{"formula": "BaMo2F8", "sg": "Immm", "case": "(010) surface, 8.3 Å film", "xc": "GGA-PBEsol", "remark": "not the ground state", "surface energy [J/m2]": 0.1}
{"formula": "Ir2Ca3B", "sg": "C2/c", "case": "(1 0 0) face, 9.0 Å film", "xc": "HSE06", "remark": "doubtful: it includes the strain energy of another functional's geometry", "surface energy [J/m2]": 1.0}
{"formula": "PtScMg", "sg": "Pnma", "case": "(0 0 1) face, 4.1 Å film", "xc": "PET-MAD-S 1.6 (machine-learned potential)", "surface energy [J/m2]": 1.0}
{"formula": "GdRbTe4", "sg": "P4/nbm", "case": "(1 0 0) face, 13.5 Å film", "xc": "HSEsol", "remark": "doubtful: it includes the strain energy of another functional's geometry", "surface energy [J/m2]": 0.4}